Simulation summary

Within GGA-PBEsol, Rh3Te4 [C2/m] is found to have an average distance from Rh to its 7 nearest neighbors of 2.705 Å.